## NiSb (10-11)/SrS (100) stack
r2SCAN+rVV10 results
remark: this method failed a lab check: work of separation
work per unit area to separate the interface into two free surfaces: 1.00 J/m²

## Pt (100)/BaO (100) stack
r2SCAN+rVV10 results
remark: this method failed a lab check: work of separation
work per unit area to separate the interface into two free surfaces: 1.37 J/m²

## K0.5Na0.5NbO3/KTa0.25Nb0.75O3 on K0.5Na0.5NbO3(001)
a dielectric-dependent hybrid with spin–orbit coupling results
valence band offset E<sub>v</sub>(K<sub>0.5</sub>Na<sub>0.5</sub>NbO<sub>3</sub>) − E<sub>v</sub>(KTa<sub>0.25</sub>Nb<sub>0.75</sub>O<sub>3</sub>): 0.0442 eV
calculated band gap E<sub>g</sub> of K<sub>0.5</sub>Na<sub>0.5</sub>NbO<sub>3</sub>: 3.07 eV
calculated band gap E<sub>g</sub> of KTa<sub>0.25</sub>Nb<sub>0.75</sub>O<sub>3</sub>: 3.08 eV

## Cu<sub>2</sub>HgSiTe<sub>4</sub> (001)/PbS (100) heterostructure
r2SCAN+rVV10 with HSE06 band edges results
valence band offset E<sub>v</sub>(Cu<sub>2</sub>HgSiTe<sub>4</sub>) − E<sub>v</sub>(PbS): 0.351 eV
conduction band offset E<sub>c</sub>(Cu<sub>2</sub>HgSiTe<sub>4</sub>) − E<sub>c</sub>(PbS): 0.601 eV

## Nb deposited on AlSb (001)
r2SCAN results
interfacial energy σ: 0.601 J/m²

## Fe (110)/trigonal GeO<sub>2</sub> (10-11) Schottky contact
r2SCAN+rVV10 with HSE06 band edges results
remark: this method failed a lab check: a barrier's change between two metals on one substrate
electron injection barrier: 0.911 eV
hole injection barrier: 4.52 eV

## Na<sub>2</sub>S (111)/ZnSe (110) stack
r2SCAN+rVV10 results
work per unit area to separate the interface into two free surfaces: 0.322 J/m²
minimum distance across the interface d<sub>min</sub>: 2.33 angstrom
interface dipole barrier: -1.81 eV

## InSb (100)/Mg<sub>2</sub>NF (001) heterostructure
r2SCAN+rVV10 with HSE06 band edges results
valence band offset E<sub>v</sub>(InSb) − E<sub>v</sub>(Mg<sub>2</sub>NF): 1.87 eV
conduction band offset E<sub>c</sub>(InSb) − E<sub>c</sub>(Mg<sub>2</sub>NF): -1.71 eV

## Fm-3m HfO2(110) on Imma SiB3(010)
r2SCAN+rVV10 results
work per unit area to separate the interface into two free surfaces: 1.51 J/m²
minimum distance across the interface d<sub>min</sub>: 1.74 angstrom
interface dipole barrier: -2.13 eV

## Fm-3m SrCl2(110) on P-3m1 La2O3(0001)
r2SCAN+rVV10 results
work per unit area to separate the interface into two free surfaces: 0.673 J/m²
minimum distance across the interface d<sub>min</sub>: 2.40 angstrom
interface dipole barrier: -0.275 eV

## P63/mmc WSe2(0001) on P63/mmc MoSe2(0001)
r2SCAN+rVV10 with HSE06 band edges results
valence band offset E<sub>v</sub>(WSe<sub>2</sub>) − E<sub>v</sub>(MoSe<sub>2</sub>): 0.169 eV
conduction band offset E<sub>c</sub>(WSe<sub>2</sub>) − E<sub>c</sub>(MoSe<sub>2</sub>): 0.183 eV
experiment: the interface of WSe2 with MoSe2: valence band offset = 0.3 eV (WSe2's edge is the higher, approximate value, stacked monolayer heterobilayer)

## cubic ZnS (110)/CaCN<sub>2</sub> (01-12) heterostructure, fit 2
r2SCAN+rVV10 with HSE06 band edges results
valence band offset E<sub>v</sub>(ZnS) − E<sub>v</sub>(CaCN<sub>2</sub>): 0.0931 eV
conduction band offset E<sub>c</sub>(ZnS) − E<sub>c</sub>(CaCN<sub>2</sub>): -1.36 eV

## LiCl (100)/t-ZrO<sub>2</sub> (001) heterostructure
r2SCAN+rVV10 with HSE06 band edges results
valence band offset E<sub>v</sub>(LiCl) − E<sub>v</sub>(ZrO<sub>2</sub>): 0.201 eV
conduction band offset E<sub>c</sub>(LiCl) − E<sub>c</sub>(ZrO<sub>2</sub>): 2.40 eV

## LiTa<sub>6</sub>C<sub>6</sub>F<sub>2</sub> (P-4m2)
r2SCAN, for its lowest face results
surface energy γ: 0.60 J/m²
work function Φ: 3.63 eV

## Cd<sub>3</sub>GeO<sub>5</sub> (P2<sub>1</sub>)
r2SCAN results
volume per atom: 13.8 Å³ per atom

## CaF<sub>2</sub> (111)/Mg<sub>3</sub>Sb<sub>2</sub> (0001) stack
r2SCAN+rVV10 results
work per unit area to separate the interface into two free surfaces: 0.647 J/m²
minimum distance across the interface d<sub>min</sub>: 1.94 angstrom
interface dipole barrier: -0.997 eV

## P42/mnm IrO2(110) on Pm-3m KZnF3(100)
r2SCAN+rVV10 results
remark: this method failed a lab check: work of separation
work per unit area to separate the interface into two free surfaces: 1.61 J/m²

## CaSe (100)/PbSe (100) heterostructure
r2SCAN+rVV10 with HSE06 band edges results
valence band offset E<sub>v</sub>(CaSe) − E<sub>v</sub>(PbSe): -1.11 eV
conduction band offset E<sub>c</sub>(CaSe) − E<sub>c</sub>(PbSe): 1.42 eV

## Ar (100)/Rb<sub>2</sub>PtS<sub>2</sub> (001) stack
r2SCAN+rVV10 results
work per unit area to separate the interface into two free surfaces: 0.145 J/m²
minimum distance across the interface d<sub>min</sub>: 3.58 angstrom
interface dipole barrier: 0.0204 eV

## Nb2PS (P-6m2)
r2SCAN results
total magnetic moment per atom: 0.00 μB per atom

## Fm-3m MgO(100) on R-3m RbHoSe2(0001)
r2SCAN+rVV10 results
work per unit area to separate the interface into two free surfaces: 0.158 J/m²
minimum distance across the interface d<sub>min</sub>: 3.59 angstrom
interface dipole barrier: 0.214 eV

## Co<sub>2</sub>FeAl (111)/CdCl<sub>2</sub> (0001) stack
r2SCAN+rVV10 results
remark: this method failed a lab check: work of separation
work per unit area to separate the interface into two free surfaces: 0.643 J/m²

## HfH<sub>2</sub> (112)/AlN (10-10) stack, fit 2
r2SCAN+rVV10 results
remark: this method failed a lab check: work of separation
work per unit area to separate the interface into two free surfaces: 3.21 J/m²

## Pt (001)/HfSiO<sub>4</sub> (101) stack
r2SCAN+rVV10 results
film–substrate separation: 2.17 angstrom